Computed values

(100)-oriented Cd4HgSSe4 surface [Imm2, No. 44], 6.4 Å thick film; HSE06; ionization energy 6.07 eV